Computed values

RPBE ΔSCF on r2SCAN+rVV10 geometries run on 0.5 ML O(3-fold hollow)/Mo(110)-(2×1), F atom (bonded to Si; F-Si 1.61 Å) of intact adsorbed SiF4, θ = 0.89 nm⁻² (remark: not checked against measurements; partly dissociated, with a bond stretched by over 18%; at best metastable, as a reacted form is lower) finished: chemical shift of the fluorine 1s binding energy relative to fluorine bonded to silicon in SiF4 vapour, corrected by adding the work function of the adsorbate-free surface = -4.00 eV
HSE06 ΔSCF on r2SCAN+rVV10 geometries run on a-HfO2 with OH coverage of 6.7 nm⁻², F atom (bonded to C; one of 5 alike) of intact adsorbed hexafluoroacetylacetone (enol), θ = 0.84 nm⁻² (remark: not checked against measurements; one small patch, and a learned potential made the glass; at best metastable, as a reacted form is lower; a bond of the surface opens) finished: shift in fluorine 1s binding energy from that of fluorine bonded to carbon in Hhfac vapor at 1.34 Å from the neighboring heavy atom = -1.52 eV
PBEsol ΔSCF on r2SCAN geometries run on diamond cubic silicon, fluorine at an interstitial site adjacent to carbon at an interstitial site, charge -1, atom: F with 1 Si at 1.67 Å, part of the defect (remark: such values missed their lab check, which had only other elements; one k-point can split like atoms by about 0.3 eV) finished: F 1s BE shift referenced to the F_i defect with charge +1 = -2.60 eV
r2SCAN ΔSCF run on wurtzite zinc oxide (space group P63mc), tin on the zinc site adjacent to fluorine on the oxygen site, charge +1, atom: F with 3 Zn at 2.06 Å and 2 O at 2.64 to 2.65 Å, part of the defect (remark: such values missed their lab check, which had only other elements) finished: F 1s core-level shift with respect to F_O in the +1 charge state = -0.85 eV, initial-state contribution to the F 1s core-level shift relative to substitutional F on the O site in charge state +1 = -0.81 eV, core-hole screening contribution to the F 1s binding-energy shift with respect to substitutional F_O with charge +1 = -0.04 eV
HSE06 ΔSCF on r2SCAN+rVV10 geometries run on amorphous Al2O3 with 7.2 OH per nm², F atom (bonded to C; one of 2 alike) of intact adsorbed CF2, coverage 0.90 per nm² (remark: not checked against measurements; one small patch, and a learned potential made the glass; the surface is metastable, as it has a lower form; at best metastable, as a reacted form is lower; a bond of the surface opens) finished: F 1s XPS chemical shift referenced to the F atom bonded to C in the free CF2 molecule = -4.53 eV
PBEsol ΔSCF on r2SCAN+rVV10 geometries run on clean NiAl(110), F atom (bonded to Mo, and to Al of the surface; F-Mo 2.21 Å, F-surface Al 1.78 Å; one of 2 alike) of intact adsorbed MoF6, θ = 1.08 nm⁻² (remark: not checked against measurements; partly dissociated, with a bond stretched by over 18%) finished: chemical shift of the fluorine 1s binding energy relative to fluorine bonded to molybdenum in MoF6 vapour, corrected by adding the work function of the adsorbate-free surface = -3.62 eV
r2SCAN ΔSCF on r2SCAN+rVV10 geometries run on a-SiO2 with OH coverage of 4.1 nm⁻², F atom (bonded to Si of the surface) of reacted BF3 (split into BF2 (on O) and F (on Si)), θ = 0.69 nm⁻² (remark: not checked against measurements; one small patch, and a learned potential made the glass; the surface is metastable, as it has a lower form; other products may be lower) finished: F 1s XPS chemical shift referenced to the F atom bonded to B in the free BF3 molecule = -1.51 eV, initial-state part of BE(F 1s) − BE(1s of B-bonded F in BF3 gas) = 0.12 eV, screening term in ΔEB(F 1s) relative to B-bound F in BF3(g) = -1.63 eV
RPBE ΔSCF on r2SCAN+rVV10 geometries run on clean TiN(100), F atom (bonded to Ti of the surface) of reacted hexafluoroacetylacetone (enol) (split into C5H2F5O2 (on Ti) and F (on Ti)), θ = 0.86 nm⁻² (remark: not checked against measurements; other products may be lower) finished: core-level F 1s binding-energy shift (relative to F bonded to C in gaseous Hhfac, 1.34 Å from its heavy neighbour, after adding the adsorbate-free surface's work function) = -7.83 eV